Calculated properties

With mBJ, we obtain for ordered Ba₀.₅Sr₀.₅HfO₃ (space group Fm3̄m) (remark: doubtful: the cell's symmetry or starting geometry may have kept it from a lower structure) an average electron effective mass of 0.56 m0.
With revTPSS, we obtain for ordered Ga₀.₄Al₀.₆P₀.₄As₀.₆ (space group Imm2) (remark: doubtful) an average electron effective mass of 0.33 m0.